Calculated properties

K2Sn2Se5 (C2/c)
functional: DFT-PBEsol
average electron effective mass: 0.21 m_e

Na2ZnSi2O6 (Fdd2), +0.75% uniaxial strain along [010]
functional: DFT-PBE
remark: doubtful: the differences between the cells may be largely numerical noise or rounding
average electron effective mass: 0.47 m_e

YGaN2 (R-3m)
functional: DFT-PBEsol
average electron effective mass: 0.40 m_e

Al5InWO12 (P1), -0.5% biaxial strain in the (001) plane
functional: DFT-PBE
average electron effective mass: 2.93 m_e

Y2SiGeO7 (Cm)
functional: DFT-PBEsol
average electron effective mass: 0.47 m_e

fluorite-type SrCl2
functional: DFT-PBE
average electron effective mass: 0.39 m_e

Cs2KInI6 (Fm-3m), +1.2% biaxial strain in the (001) plane
functional: DFT (r2SCAN)
average electron effective mass: 0.38 m_e

HCl (I4mm), at 3 GPa
functional: GLLB-SC
average electron effective mass: 0.65 m_e

CsH2SbO4 (P21)
functional: DFT-PBE
average electron effective mass: 0.63 m_e

ordered AlSb0.25As0.75 (P3m1)
functional: DFT (r2SCAN)
average electron effective mass: 0.17 m_e

HfGeSi4N8 (Pm), -1.2% biaxial strain in the (001) plane
functional: DFT-PBEsol
average electron effective mass: 1.07 m_e

Mg2HfTiO6 (Fm-3m)
functional: TPSS
average electron effective mass: 0.28 m_e